## Ga7AlP8 in F-43m
r2SCAN meta-GGA results
highest mode slope: 6.8 cm-1/GPa
highest mode Gruneisen parameter: 1.37
least Gruneisen parameter of modes from 50 cm-1: -1.0
bulk modulus: 88 GPa

## Th6Mg23 in Fm-3m
r2SCAN meta-GGA results
highest mode slope: 9.0 cm-1/GPa
highest mode Gruneisen parameter: 1.30
least Gruneisen parameter of modes from 50 cm-1: 0.8
bulk modulus: 46 GPa

## DyRhIn in P-62m
r2SCAN meta-GGA results
highest mode slope: 3.7 cm-1/GPa
highest mode Gruneisen parameter: 2.17
least Gruneisen parameter of modes from 50 cm-1: 1.5
bulk modulus: 108 GPa

## ZrFeP in Pnma
r2SCAN meta-GGA results
highest mode slope: 3.1 cm-1/GPa
highest mode Gruneisen parameter: 1.30
least Gruneisen parameter of modes from 50 cm-1: 1.2
bulk modulus: 156 GPa

## HoTiSi in P4/nmm
r2SCAN meta-GGA results
highest mode slope: 4.3 cm-1/GPa
highest mode Gruneisen parameter: 1.32
least Gruneisen parameter of modes from 50 cm-1: 0.09
bulk modulus: 97 GPa

## barium tetratitanate in Pmmn
r2SCAN meta-GGA results
highest mode slope: 6.0 cm-1/GPa
highest mode Gruneisen parameter: 1.04
least Gruneisen parameter of modes from 50 cm-1: -0.6
bulk modulus: 152 GPa

## τ-boride Ta2Ni21B6
r2SCAN meta-GGA results
highest mode slope: 3.9 cm-1/GPa
highest mode Gruneisen parameter: 1.76
least Gruneisen parameter of modes from 50 cm-1: 1.53
bulk modulus: 261 GPa

## CsMn2P2 in I4/mmm
r2SCAN meta-GGA results
highest mode slope: 6.1 cm-1/GPa
highest mode Gruneisen parameter: 0.56
least Gruneisen parameter of modes from 50 cm-1: 0.5
bulk modulus: 30 GPa

## LaCu2Si2 in I4/mmm
r2SCAN meta-GGA results
highest mode slope: 6.0 cm-1/GPa
highest mode Gruneisen parameter: 1.90
least Gruneisen parameter of modes from 50 cm-1: 1.66
bulk modulus: 113 GPa

## Ti5GeSb2 in I4/mcm
r2SCAN meta-GGA results
highest mode slope: 3.9 cm-1/GPa
highest mode Gruneisen parameter: 1.47
least Gruneisen parameter of modes from 50 cm-1: 0.9
bulk modulus: 128 GPa

## Cu2In2O5 in Pna21
r2SCAN meta-GGA results
highest mode slope: 5.2 cm-1/GPa
highest mode Gruneisen parameter: 1.18
least Gruneisen parameter of modes from 50 cm-1: -0.9
bulk modulus: 144 GPa

## Rh3Te4 in C2/m
r2SCAN meta-GGA results
highest mode slope: 2.9 cm-1/GPa
highest mode Gruneisen parameter: 1.33
least Gruneisen parameter of modes from 50 cm-1: -1.0
bulk modulus: 89 GPa

## SrCaGa4O8 in Imm2
r2SCAN meta-GGA results
highest mode slope: 4.4 cm-1/GPa
highest mode Gruneisen parameter: 0.51
least Gruneisen parameter of modes from 50 cm-1: -0.8
bulk modulus: 92 GPa

## CuCrTeO6 in P42nm
r2SCAN meta-GGA results
remark: In frozen waves, with the same functional and other k-points, the mode nearest to the one at 33 cm⁻¹ lies at 56, so that frequency is doubtful
highest mode slope: 6.1 cm-1/GPa
highest mode Gruneisen parameter: 1.67
least Gruneisen parameter of modes from 50 cm-1: -0.5
bulk modulus: 202 GPa

## Ba3CaFe2O9 in P63/mmc
r2SCAN+U results
highest mode slope: 8.3 cm-1/GPa
highest mode Gruneisen parameter: 1.22
least Gruneisen parameter of modes from 50 cm-1: 0.54
bulk modulus: 111 GPa

## SnMoO4 in I41md
r2SCAN meta-GGA results
highest mode slope: 5.7 cm-1/GPa
highest mode Gruneisen parameter: 1.77
least Gruneisen parameter of modes from 50 cm-1: -5.1
bulk modulus: 227 GPa